| Compound | Space group | System | Functional | Remark | Result |
|---|---|---|---|---|---|
| rhombohedral NbNa₂NO₆ | R32, no. 155 | at a pressure of 5 GPa | PBEsol | - | mean atomic volume 12.3 A^3/atom |
| orthorhombic CrInO₃ | Pna2₁, no. 33 | magnetic moments reversed on every other (001) plane | TPSS | doubtful: it includes the strain energy of another functional's geometry | total energy with respect to the ferromagnetically initialized calculation -2.20 meV per Cr atom |
| LiNbO3 | Pna21 | +2.4% biaxial strain in the (001) plane | MACE-MPA-0+D3(BJ) (machine-learned potential) | - | E_strain 7.804 meV atom⁻¹; mean in-plane stress σ_∥ (positive = tensile) 4.765 GPa |
| D019 yttrium trialuminide | P6₃/mmc, no. 194 | ε_biax = -1.2% in the (0001) plane | PET-OMAD-S (machine-learned potential) | - | lowest optical phonon frequency at Γ (imaginary shown as negative) 123.3 1/cm |
| tetragonal SnPbCs₂Br₆ | P4/m, no. 83 | - | PET-OMat-S+D3(BJ) (machine-learned potential) | - | C44 5.26 GPa |
| ZrNCl (zirconium chloronitride) | - | ultrathin sheet, uniaxially strained in-plane by +1.5%, normal to a shortest lattice vector | PBEsol | - | E_strain 1.474 meV atom⁻¹; σ_2D (uniaxial, tensile positive) 1.877 N/m |
| hexagonal CuAgCo₂ | P6̄m2, no. 187 | - | PBEsol | - | ΔH_f 0.35 eV per atom |
| trigonal Hg₆S₃Te₂Se | P31m, no. 157 | keeping the Cd₆S₃Te₂Se lattice | PET-OMAD-S (machine-learned potential) | without LO-TO splitting | highest phonon wavenumber at q = 0 (without LO–TO splitting) 254 1/cm |
| monoclinic TiBa₂OF₆ | Cc, no. 9 | +3% [010] uniaxial strain | optB86b-vdW | - | calculated smallest direct gap 3.852 eV |
| L10 GaMn | - | ε_biax = +0.5% in the (001) plane | PBEsol | - | mean atomic volume 13.0 A^3/atom |
| monoclinic Al₂In₂N₃As | Pm, no. 6 | under +3.38% shear between [100] and [010] | PET-MAD-S 1.6 (machine-learned potential) | - | E_strain 2.899 meV atom⁻¹; shear stress 1.760 GPa |
| CdPbSeTe | P3m1 | - | PBEsol | - | mean atomic volume 36.4 A^3/atom |
| ordered Hf₀.₅Zr₀.₅Se₂ | - | ultrathin sheet, biaxially strained in plane by +3% | HSE06@PBE | - | electron affinity χ 4.60 eV |
| Ga2BiBr | P-6m2 | - | rev-vdW-DF2 | - | near-Fermi-level density of states (DOS, window half-width ≈ 0.2 eV) 0.260 states/eV per atom |
| orthorhombic SnSi₅Ge₆ | Pmm2, no. 25 | +0.75% [010] uniaxial strain | SevenNet-0 (machine-learned potential) | - | E_strain 0.264 meV atom⁻¹; uniaxial tensile stress (negative in compression) 0.481 GPa |
| trigonal Mo₂Si₃C₅ | P3m1, no. 156 | - | MACE-MPA-0 (machine-learned potential) | - | bulk modulus B 171 GPa |